| formula | theory | remark | adsorption energy relative to the free atom (negative = bound) [eV] |
|---|---|---|---|
| isolated Ru adatom on Ru(0001) with 0.25 ML Cl | DFT-PBEsol | the same calculation in r2SCAN+rVV10 missed its lab check on metal adatoms; the adatom is metastable, as it's lower once it enters or rearranges the surface; the added element's arrangement is assumed | -6.283 |
| a single W adatom on two layers of pseudomorphic Ru on Cu(111) | RPBE | the same calculation in r2SCAN+rVV10 missed its lab check on metal adatoms; the adatom is partly embedded, or the surface buckles under it; probably depends on the cell's size; the added element's arrangement is assumed | -6.252 |
| single W adatom on a pseudomorphic two-layer Cu film on W(110) | r²SCAN+rVV10 | this method missed its lab check on metal adatoms; the adatom is metastable, as it's lower once it enters or rearranges the surface; the adatom is partly embedded, or the surface buckles under it; functionals disagree on its spin; the added element's arrangement is assumed | -5.123 |